DFT results

Within the Bethe-Salpeter equation (on r2SCAN's bands, from HSE06's gap), Sr3BiBr3 (Pm-3m) (gap: HSE06) is found to have an excitation energy of the lowest bright exciton (using the HSE06 band gap) of 1.97 eV.
NaBeN (P-6m2) (gap: HSE06) was studied in the Bethe-Salpeter equation (on r2SCAN's bands, from HSE06's gap), where its excitation energy of the lowest bright exciton (using the HSE06 band gap) equals 1.99 eV.
LiNbO3-type ZnTiO3 (R3c) (gap: HSE06) was studied in the Bethe-Salpeter equation (on r2SCAN's bands, from HSE06's gap), where its excitation energy of the lowest bright exciton (using the HSE06 band gap) equals 4.13 eV.
Within the Bethe-Salpeter equation (on r2SCAN's bands, from HSE06's gap), zircon-type scandium phosphate (I41/amd) (gap: HSE06) is found to have an excitation energy of the lowest bright exciton (using the HSE06 band gap) of 5.82 eV.
CsHgCl3 (P4/mbm) (gap: HSE06) was studied in the Bethe-Salpeter equation (on r2SCAN's bands, from HSE06's gap), where its excitation energy of the lowest bright exciton (using the HSE06 band gap) equals 1.98 eV.
CsClF (I4/mmm) (gap: HSE06) was studied in the Bethe-Salpeter equation (on r2SCAN's bands, from HSE06's gap), where its excitation energy of the lowest bright exciton (using the HSE06 band gap) equals 3.46 eV.
Ca4Hg3Zn4F18 (P-1) (gap: HSE06) was studied in the Bethe-Salpeter equation (on r2SCAN's bands, from HSE06's gap), where its excitation energy of the lowest bright exciton (using the HSE06 band gap) equals 2.44 eV.
Ba4SnS4F4 (I-42m) (gap: HSE06) was studied in the Bethe-Salpeter equation (on r2SCAN's bands, from HSE06's gap), where its excitation energy of the lowest bright exciton (using the HSE06 band gap) equals 2.81 eV.